Simulation summary

Within CCSD(T)//ωB97X-D3(BJ), the silyl-transfer reaction WCl5 + SiH4 → W(SiH3)Cl4 + HCl in the gas phase (remark: not checked against measurements; strong spin-orbit coupling is left out) is found to have a reaction enthalpy at 298 K of 68.7 kJ/mol.
Within r²SCAN-D4//ωB97X-D3(BJ) (ωB97X-V for some structures), the gas-phase ligand exchange Ru(C2H5)Cp(CO)2 + AlH3 → RuH(C2H5)(CO)2 + AlH2Cp (remark: not checked against measurements) is found to have a reaction enthalpy at 298 K of 88.0 kJ/mol.